DFT results

strontium bromide iodide (SrIBr) in #62 by vdW-DF3-opt2 → formation enthalpy -2.00 eV per atom
Li₇Na₃S₅ in #8 by r2SCAN+rVV10 → calculated direct band gap 3.95 eV